Within r2SCAN+rVV10, the (100) face of bismuthinite (bismuth sulfide) (outermost layer S, subsurface Bi) is found to have a surface relaxation Δz of the outer S atoms (relative to the slab center, outward positive) of 0.10 angstrom.
The (111) face of NbLaBa2O6 (C2/m, #12) (outermost layer O, subsurface O and O) was studied in r²SCAN, where its surface relaxation Δz of the outer O atoms (relative to the slab center, outward positive) equals -0.46 angstrom.
Within r²SCAN, the (111) surface of Au2HfIn (Fm-3m) (ending in half a plane of In over Au) is found to have a surface relaxation Δz of the outer In atoms (relative to the slab center, outward positive) of -0.28 angstrom.
The (111) face of α-germanium (outermost layer Ge, subsurface Ge) was studied in r²SCAN, where its surface relaxation Δz of the outer Ge atoms (relative to the slab center, outward positive) equals -0.03 angstrom.
Within r²SCAN, the (100) face of InAuSr (Pnma, #62) (outermost layer Sr, subsurface In) is found to have a surface relaxation Δz of the outer Sr atoms (relative to the slab center, outward positive) of -0.18 angstrom.
The (001) face of Co2TbSi2 (I4/mmm, #139) (outermost layer half a layer of Tb, subsurface Si) was studied in r²SCAN, where its surface relaxation Δz of the outer Tb atoms (relative to the slab center, outward positive) equals -0.34 angstrom.
The (100) face of In3RbS5 (P2/m, #10) (outermost layer half a layer of S, subsurface S and InS) was studied in r2SCAN+rVV10, where its surface relaxation Δz of the outer S atoms (relative to the slab center, outward positive) equals 0.01 angstrom.
Within r2SCAN+rVV10, the (103) surface of alpha-PbO (P4/nmm) (ending in Pb over O) is found to have a surface relaxation Δz of the outer Pb atoms (relative to the slab center, outward positive) of 0.00 angstrom.
The (001) face of BaSiP2O8 (C2/m, #12) (outermost layer half a layer of Ba, subsurface O) was studied in r²SCAN, where its surface relaxation Δz of the outer Ba atoms (relative to the slab center, outward positive) equals -0.35 angstrom.
Within r²SCAN, the (001) face of silica (P-1, #2) (outermost layer O, subsurface Si) is found to have a surface relaxation Δz of the outer O atoms (relative to the slab center, outward positive) of 0.14 angstrom.
Within r²SCAN, the (110) surface of half-Heusler MnPtSn (F-43m) (ending in MnPtSn over MnPtSn) is found to have a surface relaxation Δz of the outer Mn atoms (relative to the slab center, outward positive) of -0.14 angstrom, a surface relaxation Δz of the outer Pt atoms (relative to the slab center, outward positive) of -0.12 angstrom and a surface relaxation Δz of the outer Sn atoms (relative to the slab center, outward positive) of 0.07 angstrom.
Within r²SCAN, the (110) face of strontium peroxide (I4/mmm, #139) (outermost layer SrO2, subsurface SrO2) is found to have a surface relaxation Δz of the outer Sr atoms (relative to the slab center, outward positive) of -0.05 angstrom and a surface relaxation Δz of the outer O atoms (relative to the slab center, outward positive) of -0.03 angstrom.